Simulation summary

vdW-DF2 run on rhombohedral barium bismuthate (space group R-3) finished: E_f = -2.12 eV/atom
PET-MAD-S 1.6 (machine-learned potential) run on barium pyrovanadate (space group C2/m) finished: atomic volume = 18.3 Å³/atom
HSEsol run on CaSb2HfO6 (space group R3), keeping the CaSb2TiO6 lattice finished: calculated smallest direct gap = 4.030 eV
r2SCAN run on sodium azide (space group P4/mmm) finished: density ρ = 2.046 g cm⁻³, average nearest-neighbor distance = 1.550 angstrom, a-axis lattice constant = 3.191 angstrom, cell parameter along the c axis = 5.182 angstrom, ⟨dNN⟩ (Na site, 8-fold coordination) = 2.661 angstrom [measured: NaN3 (F5_1, trigonal, R-3m): density = 1.846 g/cm³]
HSE06 run on CrSnO4 (space group Cmmm) finished: largest on-site spin moment = 1.817 Bohr magnetons
r2SCAN run on Rb3At2IBr3Cl3 (space group Cm) finished: electron effective mass = 0.93 mₑ
AM05 run on GaAl2N2P (space group P21) (remark: doubtful: it includes the strain energy of another functional's geometry) finished: E_f = -0.82 eV/atom
EAM (force field) run on Ta4Ni3 (space group P6/mmm) finished: atomic volume = 14.7 Å³/atom
vdW-DF3-opt1 run on CaPtAl3 (space group I4mm) finished: E_f = -0.72 eV/atom
r²SCAN-L run on Ru2Cu (space group P63/mmc) finished: density of states within about 0.2 eV of the Fermi energy = 1.196 states/eV per atom
r2SCAN run on In2Al3As3P2 (space group R3m), under biaxial strain of -1% in the (0001) plane finished: static k value = 11.0
r2SCAN run on pyroxene-type BiGaO3, under uniaxial strain of +1.2% in the [001] direction finished: atomic volume = 14.0 Å³/atom